Computed values

| formula | symmetry | system | functional | defect formation enthalpy ΔH$_{f}$ [eV] |
|---|---|---|---|---|
| Ba2PdZn3Ga4 | P-4m2 | neutral Zn vacancy (4-fold site), 30-atom cell, from the pure elements | DFT (PBEsol) | 0.9 |
| BiRh$_{4}$Sb$_{3}$Sr$_{2}$ | C222 | neutral Sr vacancy (V$_{Sr}$), 30 atoms per supercell, pure elements as reference | MACE-MPA-0 (machine-learned potential) | 3.2 |